Calculated properties

Crystal & Case & Method & Remark & Depth of the conduction band minimum below the vacuum level of the positive polar face [eV] & χ (P⁻ surface) [eV] & Computed bandgap energy (counting any surface states) [eV] \\
\hline
Pca2_1 HfO$_{2}$ (111) slab in vacuum (5 cation layers) & c as the polar axis, uptake of 4 H$_{2}$O per surface plus transfer of 1 H⁺ from the positive to the negative surface, cell area 45 Å² & r2SCAN+rVV10 & not checked against measurements; the lowest empty level may be a vacuum state; some molecules are loosely bound and turn easily; sensitive to the arrangement of H; the k-mesh can miss a band edge & 1.49 & 0.49 & 4.67 \\